According to learned potential, on a structure that it relaxed and DFT didn't, the (02-21) surface of Co4Ge3Sb6Se3 (space group R-3) has an adsorption energy of H by a learned potential, on a structure that it relaxed and DFT didn't of -0.13 eV. According to learned potential, on a structure that it relaxed and DFT didn't, Ti4V2O9(01-12) surface (space group P-3c1) has an adsorption energy of H by a learned potential, on a structure that it relaxed and DFT didn't of 0.73 eV.